Simulation summary

clean W(110) surface, tetrakis(dimethylamido)hafnium adsorbed on a full inhibitor layer of diethyl disulfide (bound by Et2S2 → 2 C2H5S*; 2.7 per nm²), less one molecule per cell,, 1.48 nm² supercell; rev-vdW-DF2//r²SCAN+rVV10 (remark: not checked against measurements); adsorption energy for molecular (undissociated) adsorption, negative if favorable: -0.79 eV
methylated amorphous SiO2 with 2.8 × 10¹⁴ Si-CH3/cm² and 1.4 × 10¹⁴ OH/cm² (SiOCH model), reaction O-H* + Ru(acac)2(CO)2 → O-Ru(acac)(CO)2* + Hacac (Ru(acac)2(CO)2 = bis(acetylacetonato)dicarbonylruthenium) at a full inhibitor layer of acetic acid (bound by AcOH + OH* → C2H3O2* + H2O; 0.7 per nm²), surface cell area 1.45 nm², p = 10 Pa; transition-state theory on HSE06-D3(BJ)//r²SCAN+rVV10 (remark: not checked against measurements; one patch of a glass that a learned potential made; the slab may have a lower form; with estimated vibrations); activation energy from the local Arrhenius slope for gaseous product desorption at 250 °C: 0.78 eV; log10[k_des(product) (s⁻¹)] at 250 °C: 11.3
clean (100)-oriented TiN surface, tricarbonyl(trimethylenemethane)ruthenium adsorbed on a full inhibitor layer of diethyl disulfide (bound by Et2S2 → 2 C2H5S*; 2.8 per nm²), less one molecule per cell,, surface cell area 1.78 nm², p = 10 Pa; transition-state theory on optB88-vdW//r²SCAN+rVV10 (remark: not checked against measurements; with estimated vibrations); log10 of the equilibrium fractional coverage of the molecular (non-dissociated) precursor state at 250 °C, ignoring its reactions: -4.8
clean Ru(0001) surface, tricarbonyl(trimethylenemethane)ruthenium adsorbed on a full inhibitor layer of 1,2-ethanedithiol (bound by ethanedithiol → C2H5S2* + ½ H2; 3.2 per nm²), less one molecule per cell,, surface cell area 1.57 nm², p = 10 Pa; transition-state theory on r²SCAN+rVV10 (remark: not checked against measurements; the inhibitors move aside, over an unknown barrier; with estimated vibrations); log10 of the equilibrium fractional coverage of the molecular (non-dissociated) precursor state at 250 °C, ignoring its reactions: 0.0
amorphous HfO2 with 6.7 OH/nm², tetrakis(dimethylamido)hafnium adsorbed on a full inhibitor layer of 1-hexyne (bound by BuCCH + OH* → C6H9* + H2O; 5.0 per nm²), 1.19 nm² supercell; transition-state theory on HSE06-D3(BJ)//r²SCAN+rVV10 (remark: not checked against measurements; one patch of a glass that a learned potential made; with estimated vibrations); Arrhenius activation energy of molecular desorption at 250 °C: 0.66 eV; log10 of the first-order rate constant for molecular desorption in s⁻¹ at 150 °C: 11.2; log10 of the first-order rate constant for molecular desorption in s⁻¹ at 250 °C: 12.7
amorphous MoO3 with 4.1 OH per nm² (a model of molybdenum's native oxide), reaction Ru(tmm)(CO)3 → Ru(tmm)(CO)2* + CO (Ru(tmm)(CO)3 = tricarbonyl(trimethylenemethane)ruthenium) at a full inhibitor layer of aniline (bound by aniline + OH* → C6H6N* + H2O; 2.7 per nm²), 1.46 nm² cell; r²SCAN+rVV10 (remark: not checked against measurements; one patch of a glass that a learned potential made); reaction energy before product desorption, relative to the separated reactants: 0.60 eV
bare Mo(110), MoCl5 adsorbed on a full inhibitor layer of butyltrihydroxysilane (bound by Si(nBu)(OH)3 → SiC4H11O3* + ½ H2; 5.2 per nm²), less one molecule per cell,, 1.54 nm² cell; transition-state theory on optB88-vdW//r²SCAN+rVV10 (remark: not checked against measurements; each molecule is taken to wait as the bound ion; the adsorbed precursor is ionized, so this holds only at about one per cell; the reference layer relaxed to a lower form; with estimated vibrations); Arrhenius activation energy of molecular desorption at 400 °C: 1.59 eV; log10 of the first-order rate constant for molecular desorption in s⁻¹ at 250 °C: 1.5; log10 of the first-order rate constant for molecular desorption in s⁻¹ at 400 °C: 4.9; log10 of the first-order rate constant for molecular desorption in s⁻¹ at 550 °C: 7.1
clean Cu(111) surface, reaction Ru(tmm)(CO)3 → Ru(tmm)(CO)2* + CO* (Ru(tmm)(CO)3 = tricarbonyl(trimethylenemethane)ruthenium) at a full inhibitor layer of thiophene (bound by thiophene → C4H3S* + ½ H2; 4.7 per nm²), less one molecule per cell,, 1.48 nm² supercell; rev-vdW-DF2//r²SCAN+rVV10 (remark: not checked against measurements; from a constrained structure, not a true saddle; the inhibitors move aside, over an unknown barrier); ETS − E(separated reactants): 1.83 eV; activation barrier relative to the adsorbed state: 2.39 eV; change in transition-state energy on inhibition, inhibited minus uninhibited, most favourable site on each surface: 1.88 eV
amorphous Si3N4 with 4.3 F and 4.3 NH per nm², methoxo(methyl)bis(methylcyclopentadienyl)hafnium adsorbed, 1.16 nm² cell; optB88-vdW//r²SCAN+rVV10 (remark: not checked against measurements; one patch of a glass that a learned potential made; the slab has a lower form); adsorption energy for molecular (undissociated) adsorption, negative if favorable: -1.21 eV
bare cubic TaN(100), distorted, reaction Hf(NMe2)4 → Hf(NMe2)3* + NMe2* (Hf(NMe2)4 = tetrakis(dimethylamido)hafnium) at a full inhibitor layer of 3-hexyne (bound by hexyne → C6H9* + ½ H2; 3.2 per nm²), less one molecule per cell,, 1.54 nm² cell, gas at 10 Pa; transition-state theory on rev-vdW-DF2//r²SCAN+rVV10 (remark: not checked against measurements; from a constrained structure, not a true saddle; its electronic state is in doubt; the ideal slab's distortion is peculiar to this cell; with estimated vibrations); lg(k/s⁻¹) for the reaction starting from the adsorbed state, 250 °C: -6.6